Simulation summary

one platinum atom on an unsupported, defect-free monolayer of 1T-HfS₂, relaxed adsorption geometry / r²SCAN+rVV10 (remark: this method missed its lab check) / distance from the sheet's mid-plane: 1.93 Å
single Ni atom on unsupported pristine single-layer graphene at 6% equibiaxial tensile strain, at the top of the penetration barrier / r²SCAN+rVV10 / distance from the sheet's mid-plane: 0.66 Å / Bader charge of Ni: 0.63 e / Hirshfeld moment of Ni: 0.00 μB / net spin moment: 0 μB / shortest Ni-C distance: 1.78 Å / deformation energy of the sheet: 5.79 eV
single Pd atom on unsupported pristine trigonal-prismatic (1H) monolayer MoS₂ at 2% equibiaxial tensile strain, at the top of the penetration barrier / r²SCAN+rVV10 / distance from the sheet's mid-plane: 0.28 Å / Bader charge of Pd: 0.09 e / Hirshfeld moment of Pd: 0.19 μB / net spin moment: 0 μB / shortest Pd-S distance: 2.30 Å / shortest Pd-Mo distance: 2.46 Å
Ag adatom on free-standing 1H-MoSe₂ monolayer with a Mo monovacancy, relaxed adsorption geometry / r²SCAN+rVV10 (remark: this method missed its lab check) / distance from the sheet's mid-plane: 0.04 Å
one Au atom on free-standing graphene with a four-atom hole (one C and its three neighbours) whose 6 rim atoms each carry one H, at the transition state for passing through / r²SCAN+rVV10 (remark: the highest hop lies on one face, not in the crossing) / distance from the sheet's mid-plane: 1.56 Å / Bader charge of Au: -0.01 e / Hirshfeld moment of Au: 0.24 μB / net spin moment: 1 μB / shortest Au-C distance: 2.20 Å / deformation energy of the sheet: 1.22 eV
single Ir atom on defective monolayer h-BN (divacancy, free-standing), at the top of the penetration barrier / r²SCAN+rVV10 / distance from the sheet's mid-plane: 0.21 Å / Bader charge of Ir: 0.31 e / Hirshfeld moment of Ir: 0.70 μB / net spin moment: 1 μB / shortest Ir-N distance: 1.91 Å / shortest Ir-B distance: 1.94 Å
lone Zn atom on free-standing graphene with a divacancy edge-decorated by one H per rim atom (4 rim atoms), at the top of the penetration barrier / r²SCAN+rVV10 / distance from the sheet's mid-plane: 0.74 Å / Bader charge of Zn: 0.85 e / Hirshfeld moment of Zn: 0.00 μB / net spin moment: 0 μB / shortest Zn-C distance: 2.00 Å / deformation energy of the sheet: 2.25 eV
one Sc atom on free-standing monolayer 1H-TaS2 with two S vacancies, one in each face and as close as they can be, where it lands / rev-vdW-DF2 (remark: the same calculation in r2SCAN+rVV10 missed its lab check) / distance from the sheet's mid-plane: 2.33 Å
one Na atom on free-standing pristine monolayer GaSe, at the transition state for passing through / r²SCAN+rVV10 / distance from the sheet's mid-plane: 1.80 Å / Bader charge of Na: 0.82 e / Hirshfeld moment of Na: 0.03 μB / net spin moment: 1 μB / shortest Na-Se distance: 2.52 Å / shortest Na-Ga distance: 2.62 Å
In adatom on free-standing graphene with a 21.8° tilt grain boundary of pentagon-heptagon pairs, relaxed adsorption geometry / r²SCAN+rVV10 (remark: this method missed its lab check) / distance from the sheet's mid-plane: 2.44 Å
one W atom on free-standing monolayer 1T-TiS2 with two S vacancies, one in each face and as close as they can be, at the transition state for passing through / r²SCAN+rVV10 / distance from the sheet's mid-plane: 0.45 Å / Bader charge of W: 0.51 e / shortest W-S distance: 2.27 Å / shortest W-Ti distance: 2.52 Å / deformation energy of the sheet: 1.96 eV
single Al atom on unsupported graphene with a six-carbon hole (one ring) functionalized with F, one per rim atom on all 6 rim atoms, relaxed adsorption geometry / r²SCAN+rVV10 (remark: this method missed its lab check) / distance from the sheet's mid-plane: 2.06 Å